First-principles data

crystal	system	method	remark	infrared intensity lost (per cell, as that of one line of the same height) [km/mol]
hydroxylated (101) face of α-cristobalite SiO₂ with 4.9 OH nm⁻² present as single silanols	loss peak (mostly the O-H stretch of weakly hydrogen-bonded OH bonded to Si; the lower in wavenumber of 2 such) in the infrared difference spectrum (after less before, reacting groups only, field normal to the surface, 20 cm-1 line width) of the step O-H* + SiH3(NiPr2) → O-SiH3* + HNiPr2, simulation cell of 1.6 nm²	r²SCAN+rVV10	not checked against measurements; the product may have lower forms	18